First-principles data

crystal	case	method	remark	result
H_i near the a-Al2O3/a-InGa3Zn2O8 interface	within amorphous Al2O3, 1.9 Å off interface 1, attached to 1 O in charge state q = +1, to 1 Ga in charge state q = -1	TASK	one site in one model; a metastable level in HSE06; the H stays a proton, with its electrons on the stack's own atoms; its depth differs with its charge; the same calculation in HSE06 missed its lab check	trap energy ET − EV for the 0/-1 transition, with respect to the a-InGa3Zn2O8 valence band 2.29 eV
single oxygen vacancy flanked by 2 N that substitute for 2 O, near the interface of amorphous HfO2 on amorphous InGa3Zn2O8	at a depth of 0.2 Å in amorphous HfO2 from interface 1	HSE06 hybrid DFT	one site in one model; the glass itself may hold the carrier; includes a wider rearrangement of the stack; the defect moves or rebonds away from this site; this method missed its lab check	trap energy ET − EV for the +3/+2 transition, with respect to the a-InGa3Zn2O8 valence band 2.63 eV